{"formula": "the reaction Mo(C6H6)2* → Mo(C6H6)* + C6H6* on Mo(111)", "xc": "harmonic transition-state theory on r²SCAN+rVV10//rev-vdW-DF2", "remark": "the same calculation in rev-vdW-DF2 missed its lab check on barriers; the path may rise further; only an estimate, as no saddle converged", "lg(k_fwd/s⁻¹) at 200 °C": -3.0, "lg(k_fwd/s⁻¹) at 300 °C": -0.2, "lg(k_fwd/s⁻¹) at 400 °C": 1.8, "common logarithm of the rate constant of the back reaction in s⁻¹ per site, at 300 °C and unit coverages": -39.8, "log10 of the reaction probability per incident gas molecule at 300 °C": -1.3}